First-principles data

According to r2SCAN, a Ga atom (with a share of the trapped electrons; neighbours O at 1.89, 1.91 and 1.91 Å; nearest metal Zn at 2.71 Å; 1.69 Å from the defect) at an O vacancy (charge 0; the missing O was bonded to 1 In, 1 Ga and 2 Zn; nearest metals Ga at 1.7 Å, Zn at 1.9 Å, Zn at 2.0 Å, In at 2.9 Å and Ga at 3.2 Å) in amorphous multicomponent oxide with In, Ga and Zn cations in a mole ratio of 4:2:3 (remark: such values missed their lab check; a learned potential made the glass) has a ⁷¹Ga NMR quadrupolar coupling parameter C_Q of -12.0 MHz and an EFG tensor asymmetry of 0.82. According to r2SCAN+rVV10, the etch step *Ru + *O → RuO(g) (the Ru is an adatom, and takes O from the terrace) on Ru(0001) with 1.0 O/nm² on the terrace (1.01 nm² cell) (remark: not checked against measurements; its electronic state is in doubt) has a reaction energy, final state the adsorbed product in its most stable form found of 0.18 eV.